## Ga1 In1 O4 Zn1 (P2/m), gallium-site aluminum, row-type Ga/Zn arrangement, net charge: 0, defect symmetry: Cs
PBEsol at r2SCAN's lattice results
mean distance from Al to 3 O neighbours (for the defect's Al): 1.827 Å

## alpha-quartz SiO₂, silicon-site aluminum paired with silicon-site aluminum, charge state -1, C1 symmetry
RPBE at r2SCAN's lattice results
mean distance from Al to 3 O neighbours (for the defect's Al): 1.735 Å